DFT results

With DFT-r2SCAN, we obtain for AsNi₂Te in P-6m2 an enthalpy of formation of -0.19 eV/atom.

With r²SCAN+rVV10, we obtain for Ba₂GaGeN in P2₁/m an enthalpy of formation of -0.79 eV/atom.